Simulation summary

Compound	Space group	System	Functional	Remark	Fermi contact term for ⁶⁹Ga [MHz]	⁶⁹Ga anisotropic hyperfine parameter b (A∥ = a + 2b) [MHz]
monoclinic gallium sesquioxide	-	C_O-Mg_Ga associate, charge +2, spin 1/2, on the O site with 3 Ga at a mean 1.91 Å and the Ga site with 6 O at a mean 2.00 Å, about C1 symmetry, nucleus: Ga with 5 O at 1.88 to 2.05 Å, 2.49 Å from the atom with the most spin	PBEsol on HSE06 geometries	the isotropic part lacks core polarization	5.60	7.81
wurtzite gallium mononitride	P6_3mc	Pt_i, charge +1, spin 1/2, about C1 symmetry, nucleus: Ga with 4 N at 1.90 to 1.95 Å, 3.6 Å from the atom with the most spin	PBEsol on HSE06 geometries	the isotropic part lacks core polarization	-17.1	1.63
c-elemental silicon	-	Ga_Si-Mn_i associate, charge +1, spin 5/2, about C3v symmetry, nucleus: Ga with 4 Si at 2.33 to 2.49 Å and 1 Mn at 2.47 Å, part of the defect, 2.47 Å from the atom with the most spin	DD-PBE0 on HSE06 geometries	the isotropic part lacks core polarization	-14.3	-3.38
cubic gallium monoarsenide	-	Co_Ga, charge -1, spin 3/2, about Td symmetry, nucleus: Ga with 4 As at 2.43 to 2.46 Å, 3.98 Å from the atom with the most spin, mean of 12 alike	PBEsol on HSE06 geometries	the isotropic part lacks core polarization	13.8	1.05
zinc-blende GaP	F-43m	Ti on Ga's site, charge -1, spin 1, about Td symmetry, nucleus: Ga with 4 P at 2.35 to 2.36 Å, 7.72 Å from the atom with the most spin, mean of 12 alike	PBEsol on HSE06 geometries	the isotropic part lacks core polarization	3.57	0.10